Simulation summary

[a mean-field microkinetic model on rev-vdW-DF2 (worse than guessing on published processes)] thermal ALD of RhSi on Si-terminated MnP-type RhSi(011) (b < a < c) using Rh(CH2CHCH2)(CO)2 followed by SiCl4 and then H2, doses: 10 Pa for 2 s then 100 Pa for 10 s then 100 Pa for 10 s, with 5 s purges (remark: this model missed its lab check; growth from the precursor alone may be false; the model has no sink for the precursor's carbon, so any that stays limits growth; no growth of RhSi; that may be false, as this functional puts deposition too far uphill): net Rh growth per cycle (100 °C) = 0.00 atoms/nm², net Si growth per cycle (100 °C) = 0.00 atoms/nm²
[transition-state theory on ωB97M-V//r²SCAN+rVV10] amorphous SiO2 with 4.1 OH per nm², reaction O-H* + HfCpCl3 → O-Hf(C5H5)Cl2* + HCl (HfCpCl3 = trichloro(cyclopentadienyl)hafnium), 1.45 nm² cell, gas at 10 Pa (remark: r2SCAN+rVV10 missed its lab check on sticking probabilities; a lower path may exist; one patch of a glass that a learned potential made; the slab has a lower form): log10 of the net rate per site in s⁻¹, ignoring competing reactions (150 °C) = 2.1, log10 of the net rate per site in s⁻¹, ignoring competing reactions (250 °C) = 1.3, log10 of the net rate per site in s⁻¹, ignoring competing reactions (350 °C) = 0.7, log10 of the net rate per site in s⁻¹, ignoring competing reactions (450 °C) = 0.3
[HSE06 ΔSCF on r²SCAN+rVV10 geometries] bare Si(100) in the p(2×2) buckled-dimer reconstruction, surface Si atom (bonded to 3 Si, and to Cl of the adsorbate; 0.3 Å below the adsorbate-free surface's top heavy atom) beside reacted HCl (split into Cl (on Si) and H (on Si)), coverage 0.85 per nm² (remark: other products may be lower): core-level Si 2p3/2 binding energy (from the vacuum level of the adsorbate-free surface, calibrated to one measured line) = 105.13 eV, core-level Si 2p3/2 binding-energy shift (relative to the substrate's own line) = 0.83 eV
[HSE06 on r²SCAN geometries] amorphous 1:3:6 indium-gallium-zinc oxide, In atom (bonded to 6 O at 2.08 to 2.31 Å), defect-free, quenched sample 2 (remark: such values missed their lab check, which had only other elements; a learned potential made the glass): quadrupole coupling C_Q of ¹¹⁵In = 180 MHz
[PBEsol + Boltzmann transport with a constant relaxation time] ZrIrSi (space group Pnma), r2SCAN structure, axes b < a < c (remark: the same calculation in r2SCAN missed its lab check on Hall coefficients for a constant mean free path; the mean Hall coefficient's sign depends on the scattering that is assumed): ordinary weak-field Hall coefficient at 295 K (negative if electron-like) (field along a) = -0.427 ×10⁻¹⁰ m³/C, ordinary weak-field Hall coefficient at 295 K (negative if electron-like) (field along b) = 2.17 ×10⁻¹⁰ m³/C, ordinary weak-field Hall coefficient at 295 K (negative if electron-like) (field along c) = -1.83 ×10⁻¹⁰ m³/C, ordinary weak-field Hall coefficient at 295 K (negative if electron-like) (averaged over directions) = -0.028 ×10⁻¹⁰ m³/C
[rev-vdW-DF2] the reaction OCCHCO* → CHCO* + CO* on Ru(10-11) (remark: not checked against measurements): reaction energy (each species adsorbed separately) = -0.33 eV
[HSE06] InGaZnO4 (space group P2/m), Ir replacing Ga, Ga and Zn ordered in rows, charge +1, spin 1/2, about Cs symmetry, nucleus: Ir with 5 O at 1.89 to 2.06 Å, part of the defect and with the most spin: net spin on the atom (in its Voronoi cell) = 0.653 electrons, net s spin on the atom (in its PAW sphere) = 0.030 electrons, net p spin on the atom (in its PAW sphere) = 0.010 electrons, net d spin on the atom (in its PAW sphere) = 0.621 electrons, net f spin on the atom (in its PAW sphere) = 0.001 electrons
[RPBE//rev-vdW-DF2] bond cleavage in CH2CH* yielding C2H2* + H* on ε-TaN(10-11) terminated by N atoms (remark: not checked against measurements): reaction energy (each species adsorbed separately) = -0.94 eV
[HSE06] Ge, Zn interstitial, in the lowest form on its migration path (remark: the same calculation in r2SCAN missed its lab check): isotropic principal value of the elastic dipole (positive if it expands the crystal) (charge +2, Fermi level at the valence band top) = 7.6 eV
[DLPNO-CCSD(T)/CBS//B3LYP-D4 plus ωB97M-V/SMD solvation] aqueous cleavage of the Si-O bond of Si(OH)3-OPO(OH)2 (a cluster model of phosphosilicate glass) by F⁻, 3 further explicit waters, etchant at 1 mol/L, associative path (remark: this method missed its lab check; the change with temperature is unreliable): log10 of the Eyring rate per bond in s⁻¹ (80 °C, 1 mol/L of etchant) = 8.0
[r²SCAN+rVV10] Si42C10O64 model of amorphous silicon oxycarbide containing 9 at.% carbon and no hydrogen, one Xe atom, at one cell's bottleneck, in a ring of 12 Si, 1 C and 11 O atoms, centred 2.75 Å from the nearest atom of the undisturbed glass, closest contact Xe to O 2.95 Å (remark: the glass is a bond-switching model; the top is approximate, as no saddle converged): length of the hop over the barrier = 6.3 Å, largest net move of an atom of the glass in the hop over the barrier = 0.0 Å, barrier of that single hop from its shallower side (at coarser settings) = 0.70 eV, barrier of that single hop from its deeper side (at coarser settings) = 0.73 eV
[PBEsol + Landauer transport] W at the Σ = 5 (210)[001] symmetric tilt grain boundary in bcc Mo, substituting for Mo, 1.13 solute atoms per nm² (remark: the same calculation in r2SCAN missed its lab check on pure metals' clean boundaries; the solute hardly binds there; the solute's site lies off the boundary plane; may not be converged): specific resistance added to the clean boundary's = 0.004 fΩ m², specific resistance = 0.912 fΩ m², mean electron reflection probability = 53.3 %, Landauer conductance per area = 0.5846 ×10¹⁵ S/m²
[ωB97M-V//ωB97X-D3(BJ)] exchange reaction BBr3(g) + Al(CH3)3(g) → BBr2CH3(g) + Al(CH3)2Br(g) (remark: not checked against measurements): activation enthalpy at 298 K (from separated reactants, singlet path) = 0.7 kJ/mol
[optB88-vdW//rev-vdW-DF2] reaction H2* → 2 H* on Si-terminated C49-TiSi2(021) (axes a < c < b) (remark: not checked against measurements): reaction energy (each species adsorbed separately) = -0.72 eV
[PBEsol on rescaled r²SCAN geometries] Al (space group Fm-3m), H trapped at a vacancy (remark: not checked against measurements): log10 of the vacancies per host atom needed to trap half of the H (100 °C) = -5.8, log10 of the vacancies per host atom needed to trap half of the H (400 °C) = -3.4, log10 of the vacancies per host atom needed to trap half of the H (800 °C) = -2.2
[r2SCAN] amorphous 2:1:2 indium-gallium-zinc oxide, In atom (bonded to 5 O; to 6 O without the defect; 2.37 Å from the defect) at an O vacancy holding one H (charge +1; as H on metal; the missing O was bonded to 3 In and 1 Ga; nearest metals Ga at 1.9 Å, In at 2.2 Å, In at 2.4 Å, In at 2.5 Å and Ga at 3.4 Å) (remark: such values missed their lab check, which had only other elements; a learned potential made the glass; the sign means little, as η is near 1): quadrupole coupling C_Q of ¹¹⁵In = 121 MHz, field-gradient asymmetry η = 0.97
[HSE06 ΔSCF on r²SCAN+rVV10 geometries] clean GaAs(110) surface, surface Ga atom (bonded to 2 As, and to 2 O of the adsorbate; 0.6 Å below the adsorbate-free surface's top heavy atom) beside reacted O3 (split into O2 (on As and Ga) and O (on Ga)), coverage 0.74 per nm² (remark: its lab check passed, but had no case like this; other products may be lower): core-level Ga 2p3/2 binding-energy shift (relative to the substrate's own line) = 0.60 eV
[r²SCAN with semicore states] amorphous In-Ga-Zn oxide (In:Ga:Zn = 1:4:1), O atom (bonded to 2 Ga and 1 Zn at 1.82 to 1.97 Å), defect-free, quenched sample 2 (remark: such values missed their lab check; a learned potential made the glass): quadrupole coupling C_Q of ¹⁷O = 4.97 MHz
[transition-state theory on r²SCAN+rVV10] a-TiO2 with an OH site density of 4.1 sites/nm², reaction O-H* + SiMe3(NMe2) → O-SiMe3* + HNMe2 (SiMe3(NMe2) = (dimethylamino)trimethylsilane), 1.46 nm² cell, gas at 10 Pa (remark: this method missed its lab check on sticking probabilities; one patch of a glass that a learned potential made): Arrhenius activation energy of the reaction from the adsorbed state (250 °C) = 0.46 eV, log10 of the prefactor of the reaction from the adsorbed state in s⁻¹ (250 °C) = 12.7, log10 of the rate constant of the reaction from the adsorbed state in s⁻¹ (250 °C) = 8.3, log10 of the reverse rate constant in s⁻¹ (250 °C) = 2.7, log10 of the reaction probability per collision (250 °C) = -0.6
[r2SCAN] NiSi (space group Pnma), substitutional H (H_Si) in the off-centre configuration: relaxation volume (192-site supercell) = -4.2 Å³, distance from the defect atom to the nearest Ni atom = 1.64 Å, displacement of the H defect atom from the center of its site = 1.07 Å, Bader charge of the H defect atom = -0.25 e
[transition-state theory on rev-vdW-DF2//r²SCAN+rVV10] bare TiN(100), reaction [C4H3S]* + MoO2Cl2 → Cl* + [C4H3S]MoO2Cl* at a full inhibitor layer of thiophene (bound by thiophene → C4H3S* + ½ H2; 3.9 per nm²), 1.78 nm² cell, gas at 10 Pa (remark: not checked against measurements; its electronic state is in doubt; other bonds change too; the product can fall back, so it assumes a further step that takes 1 s; with estimated vibrations): log10 of the net rate per site in s⁻¹, ignoring competing reactions (250 °C) = 2.5, log10 of the net rate per site in s⁻¹, ignoring competing reactions (400 °C) = -1.2, log10 of the net rate per site in s⁻¹, ignoring competing reactions (550 °C) = -3.6
[PBEsol on r²SCAN geometries] substitutional Ga on the Ti site in amorphous Ti42C17N41, mean over sites (remark: not checked against measurements; a learned potential made the glass; some hops end in hardly any well; some hops differ from the host atom's; sites were chosen for an easy hop of the host's atom): activation energy of the vacancy hop relative to Ti's own (barrier difference less binding) = -1.19 eV
[r²SCAN+rVV10] freestanding (101)-oriented tetragonal HfO2 (P42/nmc) thin film with a thickness of 6 cation layers, indexed on a 3.6 × 3.6 × 5.2 Å cell, bare, doped with 2 Sm for Hf and 1 O vacancy per 45 Å² cell, dopants in the outermost cation layer (remark: not checked against measurements; the doped film is only metastable): solution energy (taking up bixbyite Sm2O3 and giving off monoclinic HfO2) = -1.071 eV per Sm, change on doping in the vacuum-level step (face near the dopants minus far face) = -0.21 eV
[HSE06] ZnO, N replacing O, net spin 2 μB at charge +1 and 1 μB at charge 0 (remark: one charge is never the lowest (negative U); such values missed their lab check): emission width at 0 K (electron capture at charge +1) = 0.40 eV